Simulation summary

According to GGA-PBEsol, an adsorbed gold cluster of 5 atoms on single-layer MoSe2 (non-reacted adsorption configuration) (remark: the same calculation in r2SCAN+rVV10 missed its lab check; the program warned about an electronic state; the flat form isn't level) has a flat-lying to heaped or upright conversion energy of -0.12 eV.
At the GGA-PBEsol level, an adsorbed In5 cluster on an α-cristobalite SiO2(101) slab with areal densities of 2.4 nm⁻² for OSi(CH3)3 and 2.4 nm⁻² for OH (non-reacted adsorption configuration) (remark: the same calculation in r2SCAN+rVV10 missed its lab check; may include a change of the surface itself; an atom lies within the surface; rests on an intact structure that is metastable against reacting with the surface; the flat form may be barely stable, or a saddle) shows a flat-lying to heaped or upright conversion energy of -0.06 eV.
At the GGA-PBEsol level, Rh3 cluster adsorbed on the clean (001) surface of monoclinic WO3 (non-reacted adsorption configuration) (remark: the same calculation in r2SCAN+rVV10 missed its lab check; an atom lies within the surface; the flat form isn't level) shows a flat-lying to heaped or upright conversion energy of 0.46 eV.
According to r²SCAN+rVV10, a 4-atom In cluster on Si(111), with one CH3 on each top Si atom (unreacted with the surface) (remark: this method missed its lab check) has a flat-lying to heaped or upright conversion energy of 0.26 eV.
At the r²SCAN+rVV10 level, Fe 6-mer on monolayer hexagonal BN (non-reacted adsorption configuration) (remark: this method missed its lab check) shows a flat-lying to heaped or upright conversion energy of -2.21 eV.
According to rev-vdW-DF2, a 5-atom palladium cluster on the bare (0001) face of β-Si3N4 (non-reacted adsorption configuration) (remark: the same calculation in r2SCAN+rVV10 missed its lab check; the surface is metastable, as it has a lower form) has a flat-lying to heaped or upright conversion energy of 1.82 eV.
According to GGA-PBEsol, Al_3 cluster on the clean TaC(100) surface (non-reacted adsorption configuration) (remark: the same calculation in r2SCAN+rVV10 missed its lab check) has a flat-lying to heaped or upright conversion energy of 1.13 eV.
At the rev-vdW-DF2 level, Bi_3 on unpassivated Ge(100) p(2×2) (buckled-dimer reconstruction) (non-reacted adsorption configuration) (remark: the same calculation in r2SCAN+rVV10 missed its lab check; may include a change of the surface itself) shows a flat-lying to heaped or upright conversion energy of 0.59 eV.